ordered MnS0.5Se0.5 (R-3m), (0001) plane strained biaxially by +4.5% by SevenNet-0 (machine-learned potential) -> volume 19.7 Å³/atom
ordered MgS0.2Se0.8 (R3m) by LDA -> volume 25.2 Å³/atom